First-principles data

SrCa2Ga4 (Immm, no. 71) by r2SCAN-L => volume 25.7 Å3/atom
MgZn3S2Te2 (R3m, no. 160) by PET-MAD-S 1.6 (machine-learned potential) => Hill-averaged shear modulus G_H 22.34 GPa, polycrystalline Young's modulus (Hill) 58.74 GPa, C11 88.16 GPa, C12 34.01 GPa, C13 31.01 GPa, C33 108.3 GPa
zinc silicon nitride (ZnSiN2) (R-3m, no. 166) by DFT-PBEsol => softest optical mode frequency at q = 0 (negative if unstable) 86.47 cm-1, power reflection coefficient at 589 nm 46.99 %, index of refraction at 589 nm 3.222, k at 589 nm 2.547, index of refraction at 193 nm 1.661, k at 193 nm 1.531 [measured: ZnSiN2 (Pna21): refractive index 2.205 (film, at 676.4 nm, along c, TE max guided mode, assumed to be n_z)]
WMo2S2Te4 (P3m1, no. 156) by PBEsol+DMFT => maximum dynamically screened moment of a d shell in the paramagnetic state 0.069 μB, maximum equal-time d-shell moment 1.767 μB, quasiparticle mass enhancement 1.045